{"formula": "Ti2V3CN4", "sg": "P-6m2", "case": "on the lattice of Ti2Nb3CN4", "xc": "PBEsol+SOC", "magnetic moment per atom [Bohr magnetons per atom]": 0.12}
{"formula": "Zr₂FeZn", "sg": "#123", "xc": "WC", "magnetic moment per atom [Bohr magnetons per atom]": 0.11}
{"formula": "YMoGa", "sg": "#129", "xc": "DFT (LDA)", "magnetic moment per atom [Bohr magnetons per atom]": 0.00}
{"formula": "chromium diselenide (CrSe₂)", "sg": "#63", "xc": "DFT-HSE06", "magnetic moment per atom [Bohr magnetons per atom]": 0.00}